With DD-PBE0, we obtain for interstitial hydrogen in amorphous indium zinc oxide (In:Zn = 1:5) (N = 150 atoms, sample 4, E_F − E_CBM = 0, with respect to ½H2) (remark: a learned potential made the glass; the activation energy is too high, to judge by measurements) an E_form,min + E_mig (long-range), charge +1 of 0.26 eV.
With HSE06, we obtain for interstitial H in amorphous In-Ga oxide (In:Ga = 2:1) (180-atom sample no. 4, Fermi level at the conduction band minimum, against ½H2) (remark: a learned potential made the glass; the activation energy is too high, to judge by measurements) an E_form,min + E_mig (long-range), charge +1 of 0.06 eV.
With HSE06 (relaxed in HSE06), we obtain for interstitial H in amorphous InGaZnO4 (cooled at 3 K/ps) (mean over samples, Fermi level at the conduction band minimum, against ½H2) (remark: a learned potential made the glass; the activation energy is too high, to judge by measurements) an E_form,min + E_mig (long-range), charge +1 of 0.33 eV.
With DD-PBE0, we obtain for interstitial H in amorphous In-Sn-Zn oxide (In:Sn:Zn = 1:1:1) (150-atom sample no. 5, Fermi level at the conduction band minimum, against ½H2) (remark: a learned potential made the glass; the activation energy is too high, to judge by measurements on In-Ga-Zn oxides) an E_form,min + E_mig (long-range), charge +1 of 0.37 eV.
With HSE06 (relaxed in HSE06), we obtain for interstitial H in amorphous In-Ga-Zn oxide (In:Ga:Zn = 3:1:1) (168-atom sample no. 7, Fermi level at the conduction band minimum, against ½H2) (remark: a learned potential made the glass; the activation energy is too high, to judge by measurements) an E_form,min + E_mig (long-range), charge +1 of -0.18 eV.
With DD-PBE0, we obtain for interstitial H in amorphous In-Ga-Zn oxide (In:Ga:Zn = 1:2:1) (171-atom sample no. 8, Fermi level at the conduction band minimum, against ½H2) (remark: a learned potential made the glass; the activation energy is too high, to judge by measurements) an E_form,min + E_mig (long-range), charge +1 of 0.86 eV.
Calculations on interstitial hydrogen in amorphous indium gallium zinc oxide (In:Ga:Zn = 3:1:2) (N = 168 atoms, sample 3, E_F − E_CBM = 0, with respect to ½H2) with r²SCAN (remark: a learned potential made the glass; the activation energy is too high, to judge by measurements; corrected for the glass's own relaxation) yield an E_form,min + E_mig (long-range), charge +1 of -0.14 eV.
Calculations on interstitial hydrogen in amorphous indium gallium zinc oxide (In:Ga:Zn = 1:1:4) (averaged over samples, Fermi level at E_C, chemical potential from ½H2) with HSE06 (relaxed in HSE06) (remark: a learned potential made the glass; the activation energy is too high, to judge by measurements) yield an E_form,min + E_mig (long-range), charge +1 of 0.26 eV.
Calculations on interstitial hydrogen in amorphous indium gallium magnesium oxide (In:Ga:Mg = 1:1:1) (averaged over samples, Fermi level at E_C, chemical potential from ½H2) with HISS (remark: a learned potential made the glass; the activation energy is too high, to judge by measurements on In-Ga-Zn oxides) yield an E_form,min + E_mig (long-range), charge +1 of 1.04 eV.
Calculations on interstitial hydrogen in amorphous indium gallium zinc oxide (In:Ga:Zn = 1:4:1) (N = 174 atoms, sample 8, E_F − E_CBM = 0, with respect to ½H2) with DD-PBE0 (remark: a learned potential made the glass; the activation energy is too high, to judge by measurements) yield an E_form,min + E_mig (long-range), charge +1 of 1.26 eV.
With HSE06 (relaxed in HSE06), we obtain for interstitial hydrogen in amorphous indium zinc oxide (In:Zn = 5:1) (averaged over samples, Fermi level at E_C, chemical potential from ½H2) (remark: a learned potential made the glass; the activation energy is too high, to judge by measurements; some of HISS's saddles weren't converged) an E_form,min + E_mig (long-range), charge +1 of -0.35 eV.
Calculations on interstitial hydrogen in amorphous indium zinc oxide (In:Zn = 1:3) (N = 153 atoms, sample 4, E_F − E_CBM = 0, with respect to ½H2) with HSE06 (relaxed in HSE06) (remark: a learned potential made the glass; the activation energy is too high, to judge by measurements) yield an E_form,min + E_mig (long-range), charge +1 of 0.17 eV.
With HSE06, we obtain for interstitial hydrogen in amorphous indium tin oxide (In:Sn = 5:1) (N = 155 atoms, sample 3, E_F − E_CBM = 0, with respect to ½H2) (remark: a learned potential made the glass; the activation energy is too high, to judge by measurements on In-Ga-Zn oxides) an E_form,min + E_mig (long-range), charge +1 of -0.32 eV.
With HSE06, we obtain for interstitial hydrogen in amorphous indium tungsten zinc oxide (In:W:Zn = 3:1:2) (averaged over samples, Fermi level at E_C, chemical potential from ½H2) (remark: a learned potential made the glass; the activation energy is too high, to judge by measurements on In-Ga-Zn oxides) an E_form,min + E_mig (long-range), charge +1 of 0.61 eV.
With r²SCAN, we obtain for interstitial hydrogen in amorphous indium aluminum zinc oxide (In:Al:Zn = 3:1:2) (N = 154 atoms, sample 6, E_F − E_CBM = 0, with respect to ½H2) (remark: a learned potential made the glass; the activation energy is too high, to judge by measurements on In-Ga-Zn oxides) an E_form,min + E_mig (long-range), charge +1 of 0.03 eV.
Calculations on interstitial hydrogen in amorphous indium germanium oxide (In:Ge = 5:1) (N = 155 atoms, sample 4, E_F − E_CBM = 0, with respect to ½H2) with HSE06 (relaxed in HSE06) (remark: a learned potential made the glass; the activation energy is too high, to judge by measurements on In-Ga-Zn oxides) yield an E_form,min + E_mig (long-range), charge +1 of -0.16 eV.